First-principles data

crystal & space group & system & theory & remark & result & experiment \\
\hline
Ge$_{4}$S$_{2}$SeTe & Cm & - & PET-OMat-S (machine-learned potential) & doubtful: it relaxed to a cell whose proportions differ from the given one's by over 8% & bulk modulus K 29 GPa & - \\
Ta$_{3}$Ge$_{2}$Si$_{4}$ & - & (001) film, thickness ≈ 13 Å, indexed as {0001} in the underlying hexagonal cell & GGA-PBEsol & - & a-axis length 4.813 Å; lattice constant b 8.363 Å; average nearest-neighbor distance 2.564 Å; thickness excluding van der Waals radii 11.34 Å & - \\
Ru2FePb & Fm-3m & (110) surface, 11.0 Å film & DFT-LDA & - & workfunction 4.71 eV & - \\
fluorite CdF2 & Fm-3m & - & revPBE+D3(BJ) & doubtful: it includes the strain energy of another functional's geometry & formation enthalpy -2.11 eV atom⁻¹ & formation enthalpy -690 kJ/mol (298 K) \\
half-Heusler LuPtBi & F-43m & (110) surface, 4.7 Å film & GGA-PBE & - & workfunction 3.60 eV & - \\
(001) Co surface & Fm-3m & 8.7-Å-thick slab & revPBE & - & workfunction 4.17 eV & Co (fcc, Fm-3m): work function 5 eV \\
(001) MnP-type WP surface & Pnma & 6.2-Å-thick slab & GGA-PBE & - & workfunction 4.98 eV & - \\
PtInGa & F-43m & (110) surface, 8.7 Å film & revPBE & - & mean density of states in a window of roughly ±0.2 eV centred on E$_{F}$ 0.387 states/eV per atom & - \\